r²SCAN with HSE06 band edges predicts that Cr3Si on an In2AsP(110) substrate (remark: this method failed a lab check: a barrier's change between two contacts on one III–V crystal; this method failed a lab check: a barrier's change between two nitrides or other such compounds on Si or Ge) has a ΦBn of -0.360 eV and a ΦBp of 1.11 eV.
r²SCAN+rVV10 with HSE06 band edges predicts that a tetragonal YSi2(001)/Si3Ge(110) [diamond structure (100)] Schottky contact (remark: this method failed a lab check: a barrier's change between two metals on one substrate) has a ΦBn of 0.317 eV and a ΦBp of 0.508 eV.
r²SCAN+rVV10 with HSE06 band edges gives a Nb3B4(001)/YNiBi(100) Schottky contact (remark: this method failed a lab check: a barrier's change between two metals on one substrate) a ΦBn of 0.0817 eV and a ΦBp of 0.137 eV.
r²SCAN+rVV10 with HSE06 band edges predicts that Rh(001) on TiO2(001) (brookite structure) has a ΦBn of 0.923 eV. Experiment gives Rh on TiO2 (rutile) a Schottky barrier for electrons of 0 eV (n-type, in hydrogen atmosphere).
r²SCAN+rVV10 with HSE06 band edges predicts that an YSb(100)/KCl(100) Schottky contact (remark: this method failed a lab check: a barrier's change between two metals on one substrate) has a ΦBn of 1.19 eV and a ΦBp of 5.40 eV.
r²SCAN with hybrid band edges gives a film of a-HfO1.22N0.52 on GaN (remark: a learned potential made the glass; this method failed a lab check: barrier for electrons) a conduction band offset (barrier for electrons) of 0.974 eV.
r²SCAN+rVV10 with HSE06 band edges predicts that Cmcm LaRh(001) on I4/mmm Ba2ZrO4(001) (remark: this method failed a lab check: a barrier's change between two metals on one substrate) has a ΦBn of 0.708 eV and a ΦBp of 3.90 eV.
r²SCAN+rVV10 with HSE06 band edges gives a VIr3(100)/orthorhombic perovskite BaTiO3(010) Schottky contact (remark: this method failed a lab check: a barrier's change between two metals on one substrate) a ΦBn of 0.164 eV and a ΦBp of 3.35 eV.
r²SCAN+rVV10 with HSE06 band edges predicts that a CuMnAs(110)/CaO2H2(0001) Schottky contact (remark: this method failed a lab check: a barrier's change between two metals on one substrate) has a ΦBn of 2.17 eV and a ΦBp of 3.97 eV.
r²SCAN+rVV10 with HSE06 band edges gives a Hf2Ge(211)/RbYS2(0001) Schottky contact (remark: this method failed a lab check: a barrier's change between two metals on one substrate) a ΦBn of 2.90 eV and a ΦBp of 0.320 eV.
r²SCAN+rVV10 with HSE06 band edges gives monolayer GeS on Sb(01-12) (remark: this method failed a lab check: a barrier's change between two contacts, against spectra) a ΦBn of 1.03 eV and a ΦBp of 1.37 eV.
r²SCAN+rVV10 with HSE06 band edges predicts that an Ag(110)/ZnSiAs2(101) Schottky contact (remark: this method failed a lab check: a barrier's change between two metals on one substrate) has a ΦBn of 1.33 eV and a ΦBp of 0.365 eV.
r²SCAN+rVV10 with HSE06 band edges predicts that an Ag3Sn(001)/ScAl3N4(010) [wurtzite (11-20)] Schottky contact (remark: this method failed a lab check: a barrier's change between two metals on one substrate) has a ΦBn of 2.43 eV and a ΦBp of 2.61 eV.
r²SCAN+rVV10 with HSE06 band edges gives a CrO2(110)/Zn2SnO4(001) [spinel (100)] Schottky contact (remark: this method failed a lab check: a barrier's change between two metals on one substrate) a ΦBn of 1.73 eV and a ΦBp of 1.08 eV.
r²SCAN+rVV10 with HSE06 band edges gives an IrO2(100)/SiC2N4(110) Schottky contact (remark: this method failed a lab check: a barrier's change between two metals on one substrate) a ΦBn of 3.35 eV and a ΦBp of 2.22 eV.
r²SCAN+rVV10 with HSE06 band edges gives a Hf(10-10)/HfS3(001) Schottky contact (remark: this method failed a lab check: a barrier's change between two metals on one substrate) a ΦBn of -0.237 eV and a ΦBp of 2.18 eV.